DFT results

1. NbNiSn [F-43m]: MACE-MPA-0 (machine-learned potential) shear modulus (Hill average) 78.09 GPa, Young's modulus (Hill average) 202.8 GPa, elastic constant C11 270.0 GPa, elastic constant C12 116.5 GPa, elastic constant C44 78.99 GPa, Poisson's ratio (Hill average) 0.298
2. PbGe$_{2}$Te$_{3}$ [Cm]: PBEsol computed band gap 0.49 eV
3. Ba$_{2}$AuO$_{2}$F [R$\bar{3}$m]: optB86b-vdW mean electron effective mass 0.76 electron masses
4. FeGa2Al6 [P-62m]: r2SCAN+rVV10 (remark: doubtful: it includes the strain energy of another functional's geometry) formation energy -0.06 eV per atom
5. CdMgSe$_{2}$ [P4/mmm], on the lattice of CdMgS2: PBEsol lowest optical phonon at the zone centre (negative if imaginary) 32.96 cm⁻¹
6. Ge$_{2}$SiC [P3m1]: LDA density of states within about 0.4 eV of the Fermi level 0.164 states/eV per atom
7. BaCa$_{3}$O$_{4}$ [Pm$\bar{3}$m]: PET-OMAD-S (machine-learned potential) (remark: doubtful: the cell and its end members may not have kept one structure) energy of mixing from BaO and CaO in the Fm-3m structure 181.7 meV/atom
8. K3ZnF6 [P-1]: LDA (remark: doubtful: it includes the strain energy of another functional's geometry) formation energy -2.58 eV per atom